{"formula": "ditantalum silicide (Ta2Si)", "sg": "I4/mcm, tetragonal", "case": "free-standing [001] NW (diameter 0.49 nm), Ta4Si2 per period, 6 atoms in total", "xc": "r2SCAN", "remark": "magnetic here, unlike the bulk, perhaps spuriously; another spin state competes", "largest local magnetic moment on any atom [μB]": 0.00}
{"formula": "gaseous PHCl2", "case": "name: dichlorophosphine", "xc": "G0W0@ωB97X-D3(BJ)//ωB97X-D3(BJ)", "remark": "not checked against measurements", "binding energy of the occupied level numbered 7 from the HOMO, degenerate sets counted once [eV]": 20.2, "binding energy of the occupied level numbered 8 from the HOMO, degenerate sets counted once [eV]": 25.6, "binding energy of the occupied level numbered 9 from the HOMO, degenerate sets counted once [eV]": 26.9}
{"formula": "hydrogenated amorphous silicon carbide (SiC:H) with 42% H (modelled as Si40C44H60)", "case": "reaction Si-H + H2S → Si-SH + H2 of one molecule with one Si-H bond, at one 1.5 Å bond picked for a low transition state, with the attacked Si bonded to 1 H and 3 C, and the leaving H to 1 Si", "xc": "r2SCAN+rVV10", "remark": "barely checked against measurements; the glass is a bond-switching model; probably about 0.2 eV too low, to judge by coupled cluster on molecules", "E(TS) − E(free molecule) − E(empty glass) [eV]": 1.48, "energy barrier relative to the most stable pre-reaction complex at the bond [eV]": 1.53}
{"formula": "the reaction AlCpI2* → AlI2* + (Cp)* on Al/Cu-terminated θ-CuAl2(101)", "xc": "rev-vdW-DF2", "remark": "this method puts whole depositions too far uphill", "reaction energy for separately adsorbed reactants and products [eV]": 0.25}
{"formula": "SiO2 film on Si3N4", "case": "N vacancy with added Cl (charge 0; 1.9 Å into the amorphous SiO2 from the interface; nearest its centre are Cl at 0.0 Å, Si at 2.1 Å and Si at 2.2 Å) in a stack", "xc": "PBEsol on HSE06 geometries", "remark": "atoms' shifts narrowly missed their lab check; one small model of the interface; atoms move off their sites", "initial-state contribution to the defect-induced Si 2p binding-energy shift of an atom 2.1 Å from the defect's center [eV]": 1.33, "initial-state contribution to the defect-induced Si 2p binding-energy shift of an atom 2.2 Å from the defect's center [eV]": 1.27, "initial-state contribution to the defect-induced O 1s binding-energy shift of an atom 2.7 Å from the defect's center [eV]": -0.14, "initial-state O 1s core-level shift (CLS) in binding energy due to the defect for a single atom at 2.8 Å from its centre (3rd highest in value of 3 inequivalent sites there) [eV]": 0.75, "defect-induced O 1s core-level binding energy shift (initial-state approximation, single atom at 2.8 Å from the defect centre, 2nd highest in value of 3 groups there) [eV]": 0.87, "defect-induced O 1s core-level binding energy shift (initial-state approximation, single atom at 2.8 Å from the defect centre, highest-valued of 3 groups there) [eV]": 0.96}
{"formula": "gaseous YH(vinyl)2", "case": "name: hydridodivinylyttrium", "xc": "G0W0@ωB97X-D3(BJ)//ωB97X-D3(BJ)", "remark": "not checked against measurements", "binding energy of the occupied level numbered 7 from the HOMO, degenerate sets counted once [eV]": 18.8, "binding energy of the occupied level numbered 8 from the HOMO, degenerate sets counted once [eV]": 24.0, "binding energy of the occupied level numbered 9 from the HOMO, degenerate sets counted once [eV]": 31.9, "binding energy of the occupied level numbered 10 from the HOMO, degenerate sets counted once [eV]": 32.6}
{"formula": "W(110)-(2×1)-O (0.5 ML, threefold hollow sites) after adsorption of 7.1 Cl atoms/nm²", "case": "periodic surface cell, 1.13 nm² in area", "xc": "r2SCAN+rVV10", "remark": "a rebuilt layer, which a real surface needn't reach", "mean Bader charge of added Cl bonded to 3 W [e]": -0.51, "d_Cl-W (avg.), added Cl bound to 3 W [angstrom]": 2.572}
{"formula": "Sc-doped Σ9 (221)[1-10] symmetric tilt grain boundary in bcc Mo", "case": "area per solute atom of 0.89 nm²", "xc": "r2SCAN", "remark": "only its sign was checked against measurements", "Rice-Wang ΔW_sep per solute, most favorable free-surface site on either side of the fracture (< 0 embrittling) [eV]": -0.31, "W_sep(segregated) − W_sep(clean), solute at the lowest-energy site on either fracture surface [J/m2]": -0.06}
{"formula": "monoclinic HfO2", "sg": "P21/c", "case": "Mn on Hf's site, charge -2, 5 unpaired electrons", "xc": "HSE06 (partly with r2SCAN force constants) + T-matrix", "remark": "not checked against measurements; the defect's scattering is probably a little low; a charged defect's resonance can depend on the cell's size; leaves out scattering by the defect's spin or reorientation; the host's anharmonic force constants fit less well than usual", "first (lowest) phonon-scattering resonance frequency, from phase shifts, whether sharp or broad [THz]": 4.3}
{"formula": "the reaction SiH2Cl2* → SiHCl2* + H* on Ni-terminated δ-Ni2Si(100) (axes b < a < c) precovered with 22.9 Ni per nm²", "case": "1.05 nm² cell", "xc": "RPBE//rev-vdW-DF2", "remark": "the saddle is mainly another motion than the bond's breaking", "activation energy of the reverse reaction from the separately adsorbed products [eV]": 1.87, "transition-state energy relative to the gas-phase reactant [eV]": 0.07}
{"formula": "bare In0.5Ga0.5As(110)", "case": "etch step *GaCl2 + HCl(g) → *GaCl2-Cl + H (on 1 As), where Cl is shared with Ga (HCl splitting its H-Cl bond; once the site has reacted with 2 HCl), 1.46 nm² cell", "xc": "r2SCAN+rVV10", "remark": "the alloy is an ordered stand-in; the reference surface relaxed to a lower form; the site starts with other ligands than the equation's; charges from the smooth valence density", "Σq_Bader (gas-derived atoms, products adsorbed) [e]": -0.82}
{"formula": "single Si vacancy in the near-interface region of Si3N4 on (111)-oriented Si", "case": "3.7 Å into the Si from interface 1, Si coordination 4", "xc": "r2SCAN", "remark": "one site in one model; the defect moves or rebonds away from this site; the same calculation in HSE06 missed its lab check", "U_eff = E(q+1) + E(q−1) − 2E(q) at q = +1 [eV]": -0.73, "U_eff = E(q+1) + E(q−1) − 2E(q) at q = 0 [eV]": 1.55, "U_eff = E(q+1) + E(q−1) − 2E(q) at q = -1 [eV]": 0.51}